Calculated properties

PW91 gives Hg1 S1 Se2 Zn2 in I-4m2, #119 (remark: doubtful: it includes the strain energy of another functional's geometry) a formation energy per atom of -0.56 eV per atom.